Nb2VMo8 (P1); DFT (r2SCAN); second-order elastic constant C<sub>45</sub>: -15.9 GPa; second-order elastic constant C<sub>46</sub>: 24.3 GPa; second-order elastic constant C<sub>56</sub>: -0.1 GPa
BeGeN2 (Pna21); DFT (r2SCAN); electron effective mass along the c axis: 0.33 m₀; electron mass parallel to the b-axis: 0.38 m₀; electron m* (∥ a): 0.42 m₀
RuPt (P4/nmm); DFT (r2SCAN); closest Ru–Ru contact distance: 2.59 angstrom; closest Pt–Pt contact distance: 2.71 angstrom
La<sub>2</sub>C (Cmce, no. 64); r2SCAN+rVV10; unscreened plasma frequency: 3.24 eV; v<sub>F</sub>,rms: 4.35 ×10⁵ m/s; ρλ: 21.1 ×10⁻¹⁶ Ω m²; lowest plasma frequency ω<sub>p</sub>: 2.51 eV; max. plasma freq.: 3.57 eV; electrical resistivity times electron mean free path (ρ·λ) for transport along the best axis: 17.2 ×10⁻¹⁶ Ω m²
Ni<sub>3</sub>MgLa<sub>2</sub>As<sub>4</sub> (P-4m2, no. 115); DFT (r2SCAN) (remark: metallic, and in good metals electrons carry most of the heat); K/μ: 2.07; longitudinal sound velocity: 4.82 km/s; sound velocity v<sub>T</sub> (shear mode): 2.61 km/s; mean sound velocity v<sub>m</sub>: 2.92 km/s; T<sub>Debye</sub>: 330 K; κ<sub>min</sub>: 0.81 W/m·K
C<sub>10</sub>H<sub>8</sub>IN<sub>3</sub>NiO (C2/m, no. 12); r2SCAN+rVV10; absolute value of the nuclear quadrupole coupling constant of oxygen: 5.09 MHz; highest zero-field quadrupole resonance frequency of the O nuclei: 1.49 MHz; V<sub>zz</sub> at the I nucleus: 41.7 ×10²¹ V/m²; asymmetry parameter of the electric field gradient at I: 0.05; absolute value of the nuclear quadrupole coupling constant of iodine: 693 MHz; highest zero-field quadrupole resonance frequency of the I nuclei: 208 MHz
K<sub>2</sub>Cu<sub>2</sub>S<sub>3</sub>O<sub>12</sub> (P2<sub>1</sub>2<sub>1</sub>2<sub>1</sub>, no. 19); hybrid DFT (HSE06); computed E<sub>g</sub>^dir: 3.81 eV
AlZn<sub>2</sub>AuSr (Imm2, no. 44); DFT (r2SCAN) (remark: metallic, and in good metals electrons carry most of the heat); K/μ: 2.57; longitudinal sound velocity: 3.80 km/s; sound velocity v<sub>T</sub> (shear mode): 1.92 km/s; mean sound velocity v<sub>m</sub>: 2.16 km/s; T<sub>Debye</sub>: 233 K; κ<sub>min</sub>: 0.56 W/m·K
Be<sub>9</sub>NbTa<sub>2</sub> (R-3m, no. 166); DFT (r2SCAN); spectral extent of optical hyperbolicity: 0.00 eV; average interband dielectric loss factor ε″ over the 800–2500 nm band: 40
RuNaCs<sub>2</sub>Cl<sub>6</sub> (P-3m1, no. 164); r2SCAN+rVV10; V<sub>zz</sub> at the Cs nucleus: 4.39 ×10²¹ V/m²; asymmetry parameter of the electric field gradient at Cs: 0.35; absolute value of the nuclear quadrupole coupling constant of cesium: 0.364 MHz; highest zero-field quadrupole resonance frequency of the Cs nuclei: 0.077 MHz; V<sub>zz</sub> at the Na nucleus: -0.46 ×10²¹ V/m²; asymmetry parameter of the electric field gradient at Na: 0.09
WV<sub>3</sub>Hf<sub>2</sub> (R-3m, no. 166); DFT (r2SCAN); total spin magnetic moment with spin-orbit coupling: 0.16 μB per formula unit
Pt3Al2 (I4/mmm); DFT (r2SCAN); unscreened plasma frequency: 6.74 eV; v<sub>F</sub>,rms: 9.02 ×10⁵ m/s; ρλ: 9.97 ×10⁻¹⁶ Ω m²; lowest plasma frequency ω<sub>p</sub>: 5.47 eV; max. plasma freq.: 7.30 eV; electrical resistivity times electron mean free path (ρ·λ) for transport along the best axis: 8.44 ×10⁻¹⁶ Ω m²
Tl<sub>2</sub>KRbO<sub>2</sub> (Cm, no. 8); DFT (r2SCAN); average QTAIM atomic volume of Rb: 26.6 Å3; average QTAIM atomic volume of K: 21.9 Å3; average QTAIM atomic volume of Tl: 34.5 Å3; average QTAIM atomic volume of O: 15.4 Å3
Ca4Pd3Bi8 (P-4m2); r2SCAN+rVV10; spectral extent of optical hyperbolicity: 0.00 eV; average interband dielectric loss factor ε″ over the 800–2500 nm band: 49
NpGa<sub>2</sub>F<sub>6</sub> (P-3m1, no. 164); r2SCAN+rVV10; m* of holes parallel to the (001) plane: 0.77 m₀; effective hole mass along the crystallographic c axis: 5.0 m₀
V15Mn (Cmmm); DFT (r2SCAN); E<sub>f</sub>: -0.02 eV per atom